| compound | space group | case | functional | remark | result |
|---|---|---|---|---|---|
| fluorinated bixbyite In2O3(111), with 3.4 bridging F per nm² | - | etch step *InF2 + *O + HF(g) + HF(g) → *InF2-F + *O-H + HF(g) (HF splitting its H-F bond over InF2 and O, with a second HF as the proton's relay), 1.78 nm² cell | HSE06-D3(BJ)//r2SCAN+rVV10 | not checked against measurements | co-adsorption energy of the two reactant molecules (negative if bound) -1.61 eV; reaction energy from separated reactants to separated products -1.02 eV; reaction energy ΔEr (free reactants to adsorbed products, desorption excluded) -1.68 eV; E_des of the gaseous product 0.65 eV |
| wurtzite GaN containing 8.33 at.% boron relative to total cations | - | (0001) film, biaxial strain ε = +3%, one quasi-random cation arrangement in a Ga44B4N48 cell | LDA | not checked against measurements | kt² 3.3 % |
| alpha-Ga2O3 | R-3c | vacancy on O's site, neutral, averaged over directions | PBEsol (partly with r2SCAN force constants) + T-matrix and Boltzmann transport | the same calculation in r2SCAN missed its lab check; may not be converged in the phonon mesh; the change in the bonds probably reaches beyond the atoms calculated; a lower structure may have been missed; this charge state may not be the stable one | κL at room temperature with 1 × 10¹⁷ defects/cm³ 15.2 W m-1 K-1; lattice component of the thermal conductivity at room temperature with 1 × 10¹⁸ defects per cm³ 15.2 W m-1 K-1; lattice heat conductivity for 1 × 10¹⁹ defects per cubic centimeter at room temperature 15.0 W m-1 K-1; 300 K lattice thermal conductivity at a defect density of 1E20 cm-3 13.5 W m-1 K-1; kL (300 K, defect conc. 1e21 cm⁻³) 8.15 W m-1 K-1 |
| amorphous indium gallium zinc oxide with an atomic ratio of In:Ga:Zn = 1:2:1 | - | Ga atom (bonded to 4 O and 1 H; to 4 O without the defect; 2.06 Å from the defect) at an O vacancy holding two H (charge +2; as one H on metal and a hydroxyl; the missing O was bonded to 2 In, 1 Ga and 1 Zn; nearest metals Zn at 2.0 Å, Ga at 2.1 Å, In at 2.5 Å, In at 2.9 Å and Ga at 3.2 Å) | r²SCAN | not checked against measurements; a learned potential made the glass; without the cell's charged background, about 0.2 eV higher per unit of positive charge; with the core hole its sign may differ | Ga 1s binding energy shift without final-state effects, relative to the Ga average in the defect-free film 0.17 eV; ΔEB(Ga 1s, initial state) with respect to the same site in the defect-free cell 0.05 eV |
| theta-alumina | - | As diffusing interstitially, path: the lowest for long-range travel along one line, charge -1 | r²SCAN | a rival form or path lies close; not checked against measurements | migration volume (positive if pressure raises the barrier) -4.4 Å^3; strain derivative of the migration barrier for biaxial strain in the (001) plane (tensile positive) 190 meV/%; strain derivative of the migration barrier for uniaxial stress along [100] (tensile strain positive) 45 meV/% |
| SiH3N(C(CH3)(NCH(CH3)2))(CH(CH3)2)* on Co(0001) | - | - | r2SCAN+rVV10//rev-vdW-DF2 | the same calculation in rev-vdW-DF2 missed its lab check; some starts fell apart, so it may be short-lived | adsorption energy E_ads (negative = bound) -0.70 eV; formation energy relative to CH4(g), NH3(g), SiH4(g) and H2(g) 6.69 eV |
| diamond cubic silicon | - | Nb on a lattice site (Nb(Si)), charge-state-specific ground-state geometry | r²SCAN | - | principal value of the isotropic elastic dipole tensor, P, for q = -1 and EF = E_VBM (positive = expansive) 5.7 eV |
| polar Pca2₁ Hf0.5Zr0.5O2 with cation-site fractions of 6.25% Ca and 12.5% Nb | - | fully relaxed (zero stress), one Hf13Zr13Nb4Ca2O64 SQS realization, single ferroelectric domain, Voigt axes 1 ∥ long lattice vector and 3 ∥ P counted from fluorite | r2SCAN+rVV10 | not checked against measurements | piezoelectric stress constant e33 -1.70 C m⁻²; piezoelectric stress constant e31 -1.95 C m⁻²; piezoelectric stress constant e32 -1.83 C m⁻²; piezoelectric stress constant e15 -0.19 C m⁻²; piezoelectric stress constant e24 0.84 C m⁻² |
| amorphous indium gallium zinc oxide with an atomic ratio of In:Ga:Zn = 4:2:3 | - | O atom (neighbours Ga at 1.83 Å (which has 4 O), Zn at 1.96 Å (4 O), In at 2.10 Å (5 O)), no defects, quench #6 | r2SCAN ΔSCF | not checked against measurements; a learned potential made the glass | O 1s core-level shift (CLS) from the mean O binding energy in the pristine film 0.18 eV |
| amorphous HfO2 with 6.7 OH/nm² | - | full inhibitor layer of trimethoxy(phenyl)silane (bound by SiPh(OMe)3 + H* → SiC8H11O2* + CH4O), lateral cell area 1.19 nm², 2.5 molecules per square nanometre | optB88-vdW//r2SCAN+rVV10 | r2SCAN+rVV10 missed its lab check on layers' densities and losses; one patch of a glass that a learned potential made; sensitive to the site | mean energy of reaction per molecule -1.05 eV; ΔEr of re-attaching the weakest-held molecule -1.00 eV |
| H transfer to the surface (SiH4* → SiH3* + H*) on the Si-terminated (112) slab of tetragonal MoSi2 with a preadsorbed O layer of 7.3 atoms nm⁻² | - | slab cell with a surface area of 1.24 nm² | optB88-vdW//rev-vdW-DF2 | the same calculation in rev-vdW-DF2 missed its lab check on clean surfaces' barriers; the layer has a lower arrangement that the search missed; the surface itself rearranges; counts from the reactant's rearranged layer; may include a further rebuilding of the surface; it binds differently on the clean surface | change in apparent activation energy relative to the clean surface, both measured from the gas phase 0.06 eV |
| CaPd2P2 | I4/mmm, #139 | no grain boundaries, completely diffuse surface scattering, orientation average | PBEsol + a Boltzmann size-effect model | not checked against measurements; its bulk resistivity comes from a calculation that missed its lab check | ρ(295 K) of a square wire, w = h = 5 nm 50.1 micro-ohm cm; ρ(295 K) of a square wire, w = h = 10 nm 35.6 micro-ohm cm; ρ(295 K) of a square wire, w = h = 20 nm 28.2 micro-ohm cm; ρ(295 K) of a square wire, w = h = 50 nm 23.8 micro-ohm cm |